Computed values

[r²SCAN with semicore states] amorphous InGaZnO4 (cooled at 3 K/ps), Ga atom (bonded to 4 O at 1.79 to 1.87 Å), defect-free, quenched sample 5 (remark: such values missed their lab check; a learned potential made the glass): ⁷¹Ga C_Q = 23.2 MHz